Compound	Space group	System	Functional	Remark	Result
TaLaBa$_2$O$_6$	R-3, rhombohedral	Li incorporated on the Ta sublattice (Li$_{\mathrm{Ta}}$), on 1 of 4 sublattice sites	r2SCAN+D3(BJ)-ATM	-	net spin magnetization integrated over the cell 4 μ_B; maximum atom-resolved spin moment 0.501 μ_B
CsHF	C2/m, monoclinic	neutral H vacancy defect (Vac$_{\mathrm{H}}$), supercell of 24 atoms	r2SCAN	-	net spin magnetization integrated over the cell 1 μ_B; maximum atom-resolved spin moment 0.035 μ_B
Mn5Si3-type Ti$_5$Si$_3$	-	Cr incorporated on the Ti sublattice (Cr$_{\mathrm{Ti}}$) (15-fold site), on 1 of 20 sublattice sites	PBEsol	doubtful	net spin magnetization integrated over the cell 1.604 μ_B
TcCl3	R-3m	Ru substituting for Tc, 1 in 6	rVV10	-	net spin magnetization integrated over the cell 1 μ_B; maximum atom-resolved spin moment 0.386 μ_B
AlPtMnTi	F-43m, cubic	Co incorporated on the Pt sublattice (Co$_{\mathrm{Pt}}$), on 1 of 8 sublattice sites	r2SCAN	-	net spin magnetization integrated over the cell 5 μ_B; maximum atom-resolved spin moment 4.073 μ_B
hexagonal Mg$_3$BN$_3$	-	W incorporated on the Mg sublattice (W$_{\mathrm{Mg}}$) (3-fold site), on 1 of 24 sublattice sites	AM05	doubtful: the moment doesn't fit the electron count, so bands are partly filled on this k-mesh	net spin magnetization integrated over the cell 1 μ_B; maximum atom-resolved spin moment 0.712 μ_B
MgZnGa4O8	R3m	neutral Ga vacancy (6-fold site), 56-atom cell	PBEsol	-	net spin magnetization integrated over the cell 3 μ_B; maximum atom-resolved spin moment 0.468 μ_B
Ba2FeNbO6	Fm-3m	N substituting for O, 1 in 24	N12	not the ground state; doubtful: the moment doesn't fit the electron count, so bands are partly filled on this k-mesh	net spin magnetization integrated over the cell 18.11 μ_B; maximum atom-resolved spin moment 3.854 μ_B
TlSbO3	R-3	Cl substituting for O, 1 in 18	r2SCAN	-	net spin magnetization integrated over the cell 1 μ_B; maximum atom-resolved spin moment 0.158 μ_B
In5Al3As8	Cm	Fe substituting for Al (site 2 of 3), 1 in 6	PBEsol	doubtful: the moment doesn't fit the electron count, so bands are partly filled on this k-mesh	net spin magnetization integrated over the cell 3.739 μ_B; maximum atom-resolved spin moment 2.911 μ_B
HgCdRbCsSb$_2$	P3m1, trigonal	neutral Rb vacancy defect (Vac$_{\mathrm{Rb}}$), supercell of 24 atoms	r2SCAN	doubtful	net spin magnetization integrated over the cell 0.333 μ_B; maximum atom-resolved spin moment 0.037 μ_B
β-TaLi$_3$O$_4$	C2/c, monoclinic	Ge incorporated on the Ta sublattice (Ge$_{\mathrm{Ta}}$), on 1 of 4 sublattice sites	optB88-vdW	-	net spin magnetization integrated over the cell 0.999 μ_B; maximum atom-resolved spin moment 0.386 μ_B
GaAlAs2	P3m1	Sn substituting for Al (site 3 of 3), 1 in 9	LDA	doubtful	net spin magnetization integrated over the cell 0.000 μ_B; maximum atom-resolved spin moment 0.000 μ_B
orthorhombic MgSiO$_3$ perovskite	-	Cr incorporated on the Mg sublattice (Cr$_{\mathrm{Mg}}$), on 1 of 8 sublattice sites	TM	-	net spin magnetization integrated over the cell 4 μ_B; maximum atom-resolved spin moment 3.638 μ_B
wurtzite-stannite CdCu$_2$SiS$_4$	-	Ta incorporated on the Cd sublattice (Ta$_{\mathrm{Cd}}$), on 1 of 4 sublattice sites	r2SCAN+rVV10	-	net spin magnetization integrated over the cell 1 μ_B; maximum atom-resolved spin moment 0.547 μ_B
Mo$_2$BiCuO$_8$	P1, triclinic	neutral Bi-on-Mo antisite defect (Bi$_{\mathrm{Mo}}$) (5-fold site), supercell of 36 atoms	WC	-	net spin magnetization integrated over the cell 1 μ_B; maximum atom-resolved spin moment 0.442 μ_B
PtBa$_4$O$_6$	R-3c, rhombohedral	neutral Ba interstitial (Ba$_{\mathrm{i}}$), supercell of 44 atoms	SCAN+rVV10	-	net spin magnetization integrated over the cell 2 μ_B; maximum atom-resolved spin moment 0.523 μ_B
Al$_4$InSb$_5$	I-4m2, tetragonal	neutral Sb vacancy defect (Vac$_{\mathrm{Sb}}$) (site 3 of 3), supercell of 30 atoms	SOGGA	doubtful	net spin magnetization integrated over the cell 0.499 μ_B; maximum atom-resolved spin moment 0.029 μ_B
KAcSeTe	R3m	Bi substituting for Se, 1 in 7	SOGGA11	-	net spin magnetization integrated over the cell 1 μ_B; maximum atom-resolved spin moment 0.269 μ_B
GaAlNP	Pmn21	Mn substituting for Al, 25% Mn	mBEEF	-	net spin magnetization integrated over the cell 4 μ_B; maximum atom-resolved spin moment 3.744 μ_B
ZrS$_3$	P2$_1$/m, monoclinic	Lu incorporated on the Zr sublattice (Lu$_{\mathrm{Zr}}$), on 1 of 8 sublattice sites	MGGAC	-	net spin magnetization integrated over the cell 1.004 μ_B; maximum atom-resolved spin moment 0.096 μ_B
Ga$_4$SrO$_7$	C2/c, monoclinic	Zn incorporated on the Ga sublattice (Zn$_{\mathrm{Ga}}$) (site 1 of 2), on 1 of 8 sublattice sites	PBEsol	-	net spin magnetization integrated over the cell 1 μ_B; maximum atom-resolved spin moment 0.314 μ_B
Cu$_2$SrO$_2$	I4$_1$/amd, tetragonal	Rh incorporated on the Cu sublattice (Rh$_{\mathrm{Cu}}$), on 1 of 12 sublattice sites	TM	doubtful	net spin magnetization integrated over the cell 1.999 μ_B; maximum atom-resolved spin moment 1.092 μ_B
HfCaO$_3$	Imma, orthorhombic	neutral Hf vacancy defect (Vac$_{\mathrm{Hf}}$), supercell of 30 atoms	vdW-DF	-	net spin magnetization integrated over the cell 4 μ_B; maximum atom-resolved spin moment 0.565 μ_B
MnFrO$_6$At	P312, trigonal	neutral Mn interstitial (Mn$_{\mathrm{i}}$), supercell of 27 atoms	r2SCAN+rVV10	not the ground state	net spin magnetization integrated over the cell 12.07 μ_B; maximum atom-resolved spin moment 4.772 μ_B
NiLa$_2$Ba$_2$Te$_2$O$_{12}$	R-3, rhombohedral	neutral La-on-Te antisite defect (La$_{\mathrm{Te}}$), supercell of 38 atoms	PBEsol	-	net spin magnetization integrated over the cell 1 μ_B; maximum atom-resolved spin moment 1.543 μ_B
Ba2CdTe3	Pnma	neutral Cd vacancy, 48-atom cell	r2SCAN	-	net spin magnetization integrated over the cell 2 μ_B
PdRb$_2$Cl$_4$F$_2$	C2/m, monoclinic	Co incorporated on the Pd sublattice (Co$_{\mathrm{Pd}}$), on 1 of 4 sublattice sites	PBEsol	-	net spin magnetization integrated over the cell 1 μ_B; maximum atom-resolved spin moment 0.831 μ_B
tetragonal GaAgS$_2$	-	Se incorporated on the Ag sublattice (Se$_{\mathrm{Ag}}$), on 1 of 8 sublattice sites	mBEEF	-	net spin magnetization integrated over the cell 0.999 μ_B; maximum atom-resolved spin moment 0.436 μ_B
fergusonite LuNbO4	C2/c	Pd substituting for Lu, 1 in 4	PBEsol	-	net spin magnetization integrated over the cell 1 μ_B; maximum atom-resolved spin moment 0.523 μ_B
Ti$_3$Zn$_2$O$_8$	C2/m, monoclinic	neutral Li interstitial (Li$_{\mathrm{i}}$), supercell of 26 atoms	B3PW91	doubtful	net spin magnetization integrated over the cell 0.499 μ_B; maximum atom-resolved spin moment 0.218 μ_B
NiAs-type MgTe	-	Ta incorporated on the Mg sublattice (Ta$_{\mathrm{Mg}}$), on 1 of 36 sublattice sites	r2SCAN	-	net spin magnetization integrated over the cell 3 μ_B; maximum atom-resolved spin moment 1.963 μ_B